Computed values

Task: estimate the r²SCAN result for ordered Cs0.5K0.5C(010) surface (#62) (film thickness 5.9 Å).
Answer: calculated band gap 2.82 eV

Task: estimate the PBEsol result for a Sn_Bi center in LuBi2O4At (#123) (substitution level 1/8).
Answer: energy of substitution 0.36 eV

Q: What does PBEsol give for Te substituting for Bi (site 2 of 2) in SrBiO3 (C2/c) (1 in 8)?
A: The calculated largest energy gap near the Fermi level is 0.564 eV and the calculated gap between the highest occupied and lowest unoccupied levels is 0.000 eV.

Task: estimate the vdW-DF3-opt2 result for a film, in (110) orientation, of ScAg8Zn2 (≈8-Å-thick layer with the outermost Ag substituted by Au, indices in the ordered crystal's lattice basis).
Answer: DOS within ~0.2 eV of EF 0.409 states/eV per atom

Q: What does LDA give for BiInSb2Se6 (#8)?
A: The calculated band gap is 0.47 eV.

Task: estimate the HSE06 result for a P_Se center in ordered PbSe0.5Te0.5 (#25) (substitution level 1/8) (remark: doubtful: it includes the strain energy of another functional's geometry).
Answer: energy of substitution 2.27 eV

Q: What does r²SCAN give for Ca2AgAu3Si2S8 (#3)?
A: The V/N is 23.0 Å³/atom.

Task: estimate the r2SCANh result for a V_Fr^0 center in FrK2NbO4 (#121) (simulation box of 32 atoms).
Answer: calculated largest energy gap near the Fermi level 4.769 eV, calculated gap between the highest occupied and lowest unoccupied levels 0.000 eV, net μ_spin per cell 1 μ_B and maximum atom-resolved spin moment 0.101 μ_B

Task: estimate the HISS result for stannite Cu2ZnGeS4 (#121).
Answer: calculated largest energy gap near the Fermi level 2.374 eV and calculated gap between the highest occupied and lowest unoccupied levels 2.374 eV
As measured, Cu2ZnGeS4 (I-42m) has a band gap of 2.25 eV (stannite, 300 K, direct).

Task: estimate the revPBE0 result for thortveitite-type Sc2Ge2O7 (C2/m).
Answer: calculated largest energy gap near the Fermi level 7.214 eV and calculated gap between the highest occupied and lowest unoccupied levels 7.214 eV

Task: estimate the optB88-vdW result for a V_Si^0 center in Pd5SnSi (#123) (simulation box of 28 atoms).
Answer: DOS within ~0.4 eV of EF 0.415 states/eV per atom

Task: estimate the SevenNet-l3i5 (machine-learned potential) result for NbWGe4 (#12).
Answer: formation energy from the elements -0.07 eV atom⁻¹